{"formula": "α-cristobalite SiO2(101) with 4.9 single silanols per nm²", "case": "reaction O-VO(OiPr)2* + H2O → O-VO(OH)(OiPr)* + iPrOH (co-reactant's ligand exchange; following O-H* + VO(OiPr)3 → O-VO(OiPr)2* + iPrOH; the grafted V is bonded to one O of the surface), 1.63 nm² cell", "xc": "RPBE//r²SCAN+rVV10", "remark": "r2SCAN+rVV10 missed its lab check on barriers; the reference surface relaxed to a lower form", "barrier height referenced to the adsorbed state [eV]": 1.13, "transition-state energy relative to the separated reactants [eV]": 0.78, "reverse reaction barrier relative to the adsorbed product state [eV]": 0.89, "energetic span δE, max(Ej − Ei) with state j after state i, desorption included [eV]": 1.13}
{"formula": "a-HfO2 functionalized with OH at 6.7 groups/nm²", "case": "O atom (bonded to H and C, and to Hf of the surface) of intact adsorbed tBuOH, coverage 0.84 per nm²", "xc": "r²SCAN+rVV10", "remark": "one small patch, and a learned potential made the glass", "interatomic distance between bonded O and H atoms [Å]": 0.97, "interatomic distance between bonded O and C atoms [Å]": 1.46, "O–Hf(surf) bond length [Å]": 2.36, "height z (z = 0 at the top heavy atom of the adsorbate-free surface) [Å]": -1.5}